Relaxed structures from a DFT study of the aqueous cleavage of the Si-N bond of SiF3-N(SiH3)2 (a cluster model of silicon nitride) by H3PO4 with H3O⁺; 3 further explicit waters, its parts already together

They can include metastable forms and fragments. Learned potentials proposed many of the starting structures.

An intermediate (3 F, 18 H, 1 N, 8 O, 1 P and 3 Si atoms, charge +1, singlet), relaxed in B3LYP-D4 in a continuum of water:
34
pbc="F F F"
F -1.076 0.35 -2.294
Si 0.351 -0.228 -1.81
F 1.71 0.495 -2.334
F 0.415 -1.296 -3.091
N 0.394 -1.628 -0.628
Si 0.09 -3.304 -1.302
Si 1.823 -1.551 0.534
O -1.468 2.575 -0.129
P -0.017 2.17 0.213
O 0.216 2.102 1.743
O 0.856 3.312 -0.331
O 0.352 0.812 -0.384
O 3.154 2.683 -1.123
O -1.76 -1.283 0.96
O -3.316 0.802 -0.111
O -0.806 0.194 3.138
H -1.157 -3.264 -2.083
H 1.274 -3.723 -2.071
H -0.076 -4.144 -0.097
H 1.326 -1.026 1.814
H 2.288 -2.947 0.656
H 2.854 -0.702 -0.085
H -2.211 1.868 -0.096
H -0.206 1.345 2.284
H 1.836 3.075 -0.615
H 2.985 1.833 -1.569
H 3.774 2.478 -0.404
H -2.362 -0.63 0.541
H -0.456 -1.447 0.023
H -1.465 -0.836 1.784
H -3.662 0.658 -1.007
H -4.087 1.035 0.433
H -0.119 -0.275 3.641
H -1.451 0.497 3.798
